{"compound": "ordered Sn₀.₇₅Ge₀.₂₅", "space_group": "C2", "method": "r2SCAN meta-GGA", "volume [Å³ per atom]": 33.0}
{"compound": "GaGeSe", "space_group": "R-3m", "method": "r2SCAN+D4 with independent particles and HSE06's gap, where absorption reaches 1 per μm", "photon energy at which absorption reaches 1 per μm [eV]": 1.16}
{"compound": "W₂IrAl₂(001)", "space_group": "I4/mmm", "method": "r2SCAN meta-GGA", "surface energy [J/m²]": 2.32}
{"compound": "VN", "space_group": "P6₃/mmc", "system": "spin-orbit: if heavy", "method": "phonons alone in r2SCAN, at 300 K", "phonon-limited resistivity at 300 K [μΩ cm]": 19.71, "mean free path of electrons at 300 K in r2SCAN, with any correction for spin-orbit coupling [nm]": 11.0, "experiment": "VN (Fm-3m): resistivity 85.9 μΩ cm"}